DFT results

[LDA] ZnCuSn2O6 (space group R3): density of states within about 0.2 eV of the Fermi level = 0.409 states/eV per atom, spin polarisation near the Fermi level = -99.02 %, largest spin moment on one atom = 0.590 μB
[MS1] Nb2C (space group P-3m1, No. 164): density of states within about 0.2 eV of the Fermi level = 0.366 states/eV per atom